Simulation summary

## Ti3CrN4(11-20) surface in R-3m, 7.4 Å thick layer
r²SCAN results
net spin moment: 0.43 μ_B/atom

## Ag7Cu2 in P-3m1
HSE results
theoretical band gap: 0.00 eV

## Ni6Co3Cu2Al in Immm
GGA-PBEsol results
heat of formation: -0.07 eV/atom

## Ir2Co3NiAl2 in Pmmm
SOGGA results
density of states N(E) averaged over approximately EF ± 0.4 eV: 1.146 states/eV per atom
spin polarisation in the vicinity of the Fermi level: -36.83 %
largest local magnetic moment (spin contribution): 1.452 μ_B

## Sc3Fe4Ge2Si2 in Immm, neutral missing scandium atom (6-fold site), 33 atoms/cell
GGA-PBEsol results
remark: not the ground state
density of states N(E) averaged over approximately EF ± 0.4 eV: 0.900 states/eV per atom
spin polarisation in the vicinity of the Fermi level: -33.97 %
total spin magnetic moment of the cell: 18.48 μ_B
largest local magnetic moment (spin contribution): 1.710 μ_B

## Cs2PdS2(010) surface in Immm, 18.4 Å thick layer
HSE results
theoretical band gap: 1.67 eV

## BaPbHgO2Br2(010) surface in Cm, 6.2 Å thick layer
HSE results
E_surf: 0.32 J/m^2

## Zr2Co2Al in Immm, neutral boron at an interstitial site, 30 atoms/cell
r²SCAN results
density of states N(E) averaged over approximately EF ± 0.4 eV: 0.771 states/eV per atom

## Cu2SnBi(10-10) surface in P-3m1, 3.7 Å thick layer
SOGGA results
WF: 4.25 eV

## AlB2-type vanadium diboride, neutral nitrogen at an interstitial site, 24-atom host supercell, B-rich regime
PET-OMat-S (machine-learned potential) results
defect formation enthalpy ΔHf: 4.81 eV

## gamma titanium aluminide, chromium at the titanium position, 1/16 substitution
r²SCAN results
ΔE_sub: 1.31 eV

## TiNbMo4 in Cmmm
r²SCAN results
a-axis length: 4.469 Å
unit-cell edge length b: 9.610 Å
unit cell dimension c: 4.471 Å
ρ: 9.072 g cm⁻³
mean nearest-neighbour (NN) spacing: 2.715 Å
shortest nearest-neighbor distance: 2.679 Å